First-principles data

[r2SCAN+rVV10] Pbcn HfO2 (101) slab in vacuum (7 cation layers), indices based on a 4.9 × 5.7 × 5.2 Å unit cell, bare surfaces (remark: not checked against measurements; the k-mesh can miss a band edge): depth of the valence band maximum below the higher of the two surface vacuum levels = 6.73 eV, ionisation energy I measured to the lower of the slab's two vacuum levels = 6.42 eV, electron affinity of the surface with the higher vacuum level = 2.38 eV, electron affinity χ at the face with the lower vacuum level = 2.07 eV, computed bandgap (counting any surface states) = 4.34 eV
[one-shot HSE06 on r2SCAN+rVV10 orbitals and geometries] a free-standing (011) film of 8 cation layers cut from polar orthorhombic (Pca21) Hf0.5Zr0.5O2, polar axis c, Hf and Zr in alternate planes, with 2 H2O taken up on each face and 1 × (H⁺ taken off on the positive face and H⁺ added on the negative face) per 37 Å² cell (remark: this method missed its lab check; sensitive to the arrangement of H; the k-mesh can miss a band edge): bulk-referenced ionization potential of the positively polarized surface = 8.22 eV, ionization energy from the bulk VBM at the negative polar surface = 6.85 eV
[HSE06 on r2SCAN+rVV10 geometries] freestanding (010)-oriented ZrO2 thin film 6 cation layers thick, cut from the ferroelectric orthorhombic Pca2_1 phase, polar along c, each face carrying 1 NH3 per 27 Å² surface cell (remark: this method missed its lab check; sensitive to the arrangement of H; the k-mesh can miss a band edge): IP (bulk VBM, average of both sides) = 6.38 eV